DFT results

* C on Si's site near the interface of SiO2 on the polar faces of 4H-SiC (model 3), 0.8 Å into the 4H-SiC from interface 1, the Si face, (0001), of 4H-SiC against SiO2, at a site bonded to 3 C + 1 O: HSE (remark: one site in one model) total spin moment in charge state -2 0.00 Bohr magnetons, closest-neighbor bond length of the C atom, to another C, charge state -2 1.602 angstrom, IAO partial charge on C (charge state -2) -0.79 e